Calculated properties

monoclinic YScSi2O7 in C2 was studied in PET-MAD-S 1.6 (machine-learned potential), where its mean atomic volume equals 12.2 Å3/atom.